Calculated properties

At the PBEsol level, an isolated In adatom on clean wurtzite ZnO(10-10) (remark: the same calculation in r2SCAN+rVV10 missed its lab check on barriers) shows a hopping barrier along the easiest diffusion direction of 0.332 eV and an Ea for hopping along the second-fastest diffusion direction of 1.099 eV.
According to r2SCAN+rVV10, an isolated O adatom on Hf(0001) (remark: this method missed its lab check on barriers; the slab's magnetism may be an artefact) has a hopping barrier along the easiest diffusion direction of 0.923 eV.
At the PBEsol level, a single Ti adatom on Ti(0001) under 1.5% of biaxial tension (remark: not checked against measurements) shows a hopping barrier along the easiest diffusion direction of 0.093 eV.
At the PBEsol level, a single adatom of W on the Cu(111) substrate capped with one pseudomorphic Rh layer (remark: not checked against measurements; the added element's arrangement is assumed) shows a hopping barrier along the easiest diffusion direction of 0.292 eV and a barrier for replacement of a surface-layer atom by the adatom (exchange process) of 0.876 eV.
At the PBEsol level, a single V adatom on monolayer 1T-ZrS2 (remark: the same calculation in r2SCAN+rVV10 missed its lab check on barriers) shows a hopping barrier along the easiest diffusion direction of 1.158 eV.
At the PBEsol level, an isolated Bi adatom on Au(111) (remark: the same calculation in r2SCAN+rVV10 missed its lab check on barriers) shows a hopping barrier along the easiest diffusion direction of 0.162 eV.
According to PBEsol, an isolated In atom on 2×1-reconstructed Si(100) with each dimer atom capped by one H (remark: the same calculation in r2SCAN+rVV10 missed its lab check on barriers) has a hopping barrier along the easiest diffusion direction of 0.262 eV and an Ea for hopping along the second-fastest diffusion direction of 0.462 eV.
At the r2SCAN+rVV10 level, a single W adatom on the Ru(0001) surface alloy with 25 at.% Ir in the outermost layer (remark: not checked against measurements; the added element's arrangement is assumed) shows a hopping barrier along the easiest diffusion direction of 0.742 eV.
At the RPBE level, Co on Ir(111)-supported pseudomorphic bilayer Ru (one adatom) (remark: not checked against measurements; the added element's arrangement is assumed) shows a hopping barrier along the easiest diffusion direction of 0.283 eV.
At the r2SCAN+rVV10 level, an isolated F adatom on Os(0001) (remark: this method missed its lab check on barriers) shows a hopping barrier along the easiest diffusion direction of 0.191 eV.
At the RPBE level, Cu/Cu(1 ML)/Pt(111) with the overlayer pseudomorphic, single adatom (remark: not checked against measurements; the added element's arrangement is assumed) shows a hopping barrier along the easiest diffusion direction of 0.066 eV and a barrier for replacement of a surface-layer atom by the adatom (exchange process) of 0.567 eV.
According to rev-vdW-DF2, a single Y adatom on clean tetragonal W2N(001) (β-Mo2N structure) (remark: the same calculation in r2SCAN+rVV10 missed its lab check on barriers; the surface is metastable, as it has a lower form) has a hopping barrier along the easiest diffusion direction of 0.723 eV.
According to PBEsol, a single Ir adatom on monolayer MoS2 under 1.5% of biaxial tension (remark: the same calculation in r2SCAN+rVV10 missed its lab check on barriers) has a hopping barrier along the easiest diffusion direction of 0.993 eV.
According to PBEsol, a single Si adatom on monolayer MoTe2 (remark: the same calculation in r2SCAN+rVV10 missed its lab check on barriers; assumes that the spin changes freely along the path; functionals disagree on its spin) has a hopping barrier along the easiest diffusion direction of 0.109 eV.
At the PBEsol level, a single P adatom on clean MgO(100) (remark: the same calculation in r2SCAN+rVV10 missed its lab check on barriers) shows a hopping barrier along the easiest diffusion direction of 1.201 eV.
According to HSE06//r2SCAN+rVV10, a single Ge adatom on bare α-quartz SiO2(0001), closed by siloxane bridges (remark: the same calculation in r2SCAN+rVV10 missed its lab check on barriers) has a hopping barrier along the easiest diffusion direction of 0.109 eV and an Ea for hopping along the second-fastest diffusion direction of 0.119 eV.
According to r2SCAN+rVV10, a single Mn adatom on Ni(111) under 1.5% of biaxial tension (remark: not checked against measurements) has a hopping barrier along the easiest diffusion direction of 0.078 eV.
According to PBEsol, an isolated Zn adatom on Rh(110) (remark: the same calculation in r2SCAN+rVV10 missed its lab check on barriers) has a hopping barrier along the easiest diffusion direction of 0.361 eV, an Ea for hopping along the second-fastest diffusion direction of 1.147 eV and a barrier for replacement of a surface-layer atom by the adatom (exchange process) of 0.975 eV.
According to r2SCAN+rVV10, a single Ru adatom on the Ta(110) surface alloy with 25 at.% Pb in the outermost layer (remark: not checked against measurements; the search for paths was incomplete; a saddle lies slightly off the traced path; probably depends on the cell's size; the added element's arrangement is assumed) has a hopping barrier along the easiest diffusion direction of 1.549 eV.
At the rev-vdW-DF2 level, a single O adatom on bare CoSi2(111), ending in a Si-Co-Si trilayer (remark: the same calculation in r2SCAN+rVV10 missed its lab check on barriers) shows a hopping barrier along the easiest diffusion direction of 0.538 eV.
According to rev-vdW-DF2, a single Si adatom on 4H-SiC(0001), with one H on each top Si atom (remark: the same calculation in r2SCAN+rVV10 missed its lab check on barriers; the adatom is metastable, as it's lower once it enters or rearranges the surface; it has partly or wholly broken a bond of the surface) has a hopping barrier along the easiest diffusion direction of 1.198 eV.
According to r2SCAN+rVV10, an isolated Pt adatom on monolayer WSe2 under 3% biaxial tensile strain (remark: this method missed its lab check on barriers) has a hopping barrier along the easiest diffusion direction of 0.780 eV.
According to PBEsol, a single Fe adatom on clean InAs(110) (remark: the same calculation in r2SCAN+rVV10 missed its lab check on barriers; the adatom is metastable, as it's lower once it enters or rearranges the surface; it may sink or react before it hops; it lies within the top layers, so is no ordinary adatom; functionals disagree on its spin) has a hopping barrier along the easiest diffusion direction of 0.329 eV.
According to r2SCAN+rVV10, an isolated H atom adsorbed on a bare, distorted cubic TaN(100) slab (remark: this method missed its lab check on barriers; the slab's magnetism may be an artefact; a soft, vacancy-free slab, unlike the real crystal) has a hopping barrier along the easiest diffusion direction of 0.716 eV.
According to PBEsol, a lone Cu adatom on 3% biaxially compressed Ag(111) (remark: not checked against measurements) has a hopping barrier along the easiest diffusion direction of 0.069 eV.
At the PBEsol level, an isolated Ga adatom on Pd(111) (remark: the same calculation in r2SCAN+rVV10 missed its lab check on barriers) shows a hopping barrier along the easiest diffusion direction of 0.168 eV.
At the PBEsol level, a single Ag adatom on Al(100) (remark: the same calculation in r2SCAN+rVV10 missed its lab check on barriers) shows a hopping barrier along the easiest diffusion direction of 0.674 eV and a barrier for replacement of a surface-layer atom by the adatom (exchange process) of 0.400 eV.
At the RPBE level, an isolated F adatom on Mg(0001) (remark: the same calculation in r2SCAN+rVV10 missed its lab check on barriers) shows a hopping barrier along the easiest diffusion direction of 0.174 eV.
At the r2SCAN+rVV10 level, an isolated Ge adatom on Mo(211) (remark: this method missed its lab check on barriers; the slab's magnetism may be an artefact) shows a hopping barrier along the easiest diffusion direction of 0.508 eV, an Ea for hopping along the second-fastest diffusion direction of 1.736 eV and a barrier for replacement of a surface-layer atom by the adatom (exchange process) of 1.790 eV.
According to r2SCAN+rVV10, a single Ge adatom on Zr(0001) (remark: this method missed its lab check on barriers; the slab's magnetism may be an artefact) has a hopping barrier along the easiest diffusion direction of 0.114 eV.
At the rev-vdW-DF2 level, a single Nb adatom on bare GaN(10-10) (remark: the same calculation in r2SCAN+rVV10 missed its lab check on barriers; the adatom is metastable, as it's lower once it enters or rearranges the surface; assumes that the spin changes freely along the path) shows a hopping barrier along the easiest diffusion direction of 1.574 eV and an Ea for hopping along the second-fastest diffusion direction of 3.899 eV.